| Formula | Space group | System | Functional | Remark | Activation energy for migration under hydrostatic strain, volume change -1.5% [eV] | Activation energy for migration under hydrostatic strain, volume change +1.5% [eV] | E_m at -2% biaxial (001) in-plane strain [eV] | E_m at +2% biaxial (001) in-plane strain [eV] | E_m under [100] uniaxial stress at -1% strain (most favourable orientation) [eV] | E_m under [100] uniaxial stress at +1% strain (most favourable orientation) [eV] |
|---|---|---|---|---|---|---|---|---|---|---|
| hcp cobalt | - | Co-vacancy-assisted migration of Co-site Ti, path: the lowest for long-range travel | RPBE | a rival form or path lies close; this method missed its lab check | 1.016 | 0.932 | 1.013 | 0.917 | 0.943 | 0.938 |
| rutile tin dioxide | P4₂/mnm, no. 136 | O-vacancy-assisted migration of O-site Cl, path: the lowest for long-range travel, charge +3 | r²SCAN | a rival form or path lies close; not checked against measurements | 1.834 | 1.820 | 1.726 | 1.893 | 1.816 | 1.835 |